## TaSe2 (R-3m), (0001) surface, ending in Se over Ta
r2SCAN+rVV10 results
displacement of surface selenium atoms away from the middle of the slab: 0.00 Å

## tetragonal CsF4Ti(001) surface (P4/nmm, #129), terminated by half a layer of Cs over Cs
r2SCAN+U results
displacement of surface cesium atoms away from the middle of the slab: -0.58 Å

## Rb2Cu2TiS4 (P42/mcm), (001) surface, ending in half a plane of Rb over 2 S
r2SCAN meta-GGA results
remark: The ionisation energy lies outside the usual range, so it may be wrong
displacement of surface rubidium atoms away from the middle of the slab: -0.45 Å

## monoclinic O4TiV(001) surface (C2/m, #12), terminated by O over O and Ti
r2SCAN+U results
displacement of surface oxygen atoms away from the middle of the slab: -0.03 Å

## monoclinic bismuth diselenide(20-3) surface (C2/m, #12), terminated by Se over Se and Se
r2SCAN+rVV10 results
displacement of surface selenium atoms away from the middle of the slab: -0.19 Å

## Ag7ZnF12 (R-3), (23-52) surface, ending in F (out of Ag3ZnF4) over F, F, Ag2F2, Ag3ZnF3 (out of Ag3ZnF4) and Ag2F2
r2SCAN meta-GGA results
displacement of surface fluorine atoms away from the middle of the slab: -1.55 Å

## orthorhombic AlPrPt(100) surface (Pnma, #62), terminated by Pr over Al
r2SCAN meta-GGA results
displacement of surface praseodymium atoms away from the middle of the slab: -0.15 Å

## Tl2Cu2Hf3Se8 (C2/m), (100) surface, ending in Se over Tl
r2SCAN+rVV10 results
displacement of surface selenium atoms away from the middle of the slab: -0.38 Å

## CaMg3(CO3)4 (R32), (01-12) surface, ending in half a plane of O over MgC, half a plane of O and O
r2SCAN meta-GGA results
displacement of surface oxygen atoms away from the middle of the slab: -0.28 Å

## GdP5 (P21/m), (100) surface, ending in half a plane of Gd over 3 P, 2 P, 2 P, 3 P, 2 Gd and 3 P
r2SCAN meta-GGA results
displacement of surface gadolinium atoms away from the middle of the slab: -1.38 Å

## fergusonite lanthanum niobate(010) surface, terminated by 2 O over La
r2SCAN meta-GGA results
displacement of surface oxygen atoms away from the middle of the slab: -0.08 Å

## ilmenite-type nickel(II) titanate(0001) surface, terminated by Ni over 3 O
r2SCAN+U results
displacement of surface nickel atoms away from the middle of the slab: -0.51 Å

## monoclinic NbTa3Ti(010) surface (C2/m, #12), terminated by NbTa3Ti over NbTa3Ti
r2SCAN meta-GGA results
displacement of surface titanium atoms away from the middle of the slab: 0.01 Å
displacement of surface tantalum atoms away from the middle of the slab: -0.14 Å
displacement of surface niobium atoms away from the middle of the slab: -0.06 Å

## MnN (Pmmn), (001) surface, ending in Mn over N
r2SCAN meta-GGA results
displacement of surface manganese atoms away from the middle of the slab: -0.44 Å

## orthorhombic B3CoV(110) surface (Cmcm, #63), terminated by V over Co
r2SCAN meta-GGA results
displacement of surface vanadium atoms away from the middle of the slab: -0.17 Å

## Ca6MnN5 (P63/mcm), (10-12) surface, ending in Ca over N
r2SCAN meta-GGA results
displacement of surface calcium atoms away from the middle of the slab: -0.07 Å

## tetragonal Ag4Ca5Zn(110) surface (P4/mmm, #123), terminated by Ag4Ca5Zn over Ag4Ca5Zn
r2SCAN meta-GGA results
displacement of surface silver atoms away from the middle of the slab: -0.31 Å
displacement of surface zinc atoms away from the middle of the slab: -0.22 Å
displacement of surface calcium atoms away from the middle of the slab: 0.10 Å

## tetragonal Al4Co5Mn(110) surface (P4/mmm, #123), terminated by Al4Co5Mn over Al4Co5Mn
r2SCAN meta-GGA results
displacement of surface cobalt atoms away from the middle of the slab: 0.02 Å
displacement of surface manganese atoms away from the middle of the slab: 0.00 Å
displacement of surface aluminum atoms away from the middle of the slab: 0.03 Å

## La2Ni2Al (C2/c), (001) surface, ending in half a plane of Ni over La
r2SCAN meta-GGA results
displacement of surface nickel atoms away from the middle of the slab: -0.46 Å

## T′-Nd2CuO4 (I4/mmm), (001) surface, ending in half a plane of CuO2 over Nd
r2SCAN meta-GGA results
displacement of surface copper atoms away from the middle of the slab: -0.04 Å
displacement of surface oxygen atoms away from the middle of the slab: -0.33 Å

## Sr2In2O5 (C2/m), (20-1) surface, ending in half a plane of O over Sr
r2SCAN meta-GGA results
displacement of surface oxygen atoms away from the middle of the slab: -0.16 Å

## rock-salt tin arsenide(110) surface (Fm-3m, #225), terminated by SnAs over SnAs
r2SCAN meta-GGA results
displacement of surface tin atoms away from the middle of the slab: -0.17 Å
displacement of surface arsenic atoms away from the middle of the slab: 0.14 Å

## monoclinic Mo3Si4U2(001) surface (P2_1/c, #14), terminated by half a layer of Mo over U
r2SCAN meta-GGA results
displacement of surface molybdenum atoms away from the middle of the slab: -0.45 Å

## orthorhombic Sn3Ti2(010) surface (Cmce, #64), terminated by Sn over Ti, Sn, Ti, Sn and Sn
r2SCAN meta-GGA results
displacement of surface tin atoms away from the middle of the slab: 0.00 Å

## cotunnite-type calcium fluoride(001) surface, terminated by F over Ca
r2SCAN meta-GGA results
displacement of surface fluorine atoms away from the middle of the slab: 0.03 Å

## rhombohedral Cu3Fe2MgO8(10-11) surface (R-3m, #166), terminated by half a layer of Cu over Fe
r2SCAN meta-GGA results
displacement of surface copper atoms away from the middle of the slab: -0.27 Å

## monoclinic MgO10P2Ti2(001) surface (P2_1/c, #14), terminated by Ti over 2 O
r2SCAN meta-GGA results
displacement of surface titanium atoms away from the middle of the slab: -0.41 Å

## monoclinic yttrium metaphosphate(10-1) surface (P2_1/m, #11), terminated by 2 O over 2 O
r2SCAN meta-GGA results
displacement of surface oxygen atoms away from the middle of the slab: 0.18 Å

## orthorhombic potassium hydrogen cyanamide(001) surface (P2_12_12_1, #19), terminated by H (out of CNH) over N, KC, N, K, N, CN (out of CNH) and H
r2SCAN+rVV10 results
displacement of surface hydrogen atoms away from the middle of the slab: -1.63 Å

## L10 CoPt (P4/mmm), (100) surface, ending in half a plane of Co over Pt
r2SCAN meta-GGA results
displacement of surface cobalt atoms away from the middle of the slab: -0.28 Å

## tetragonal As2Ba2Mn3O2(112) surface (I4/mmm, #139), terminated by half a layer of Mn over Ba
r2SCAN meta-GGA results
displacement of surface manganese atoms away from the middle of the slab: -0.29 Å

## Mo3S4 (R-3), (11-20) surface, ending in S over MoS
r2SCAN meta-GGA results
displacement of surface sulfur atoms away from the middle of the slab: 0.10 Å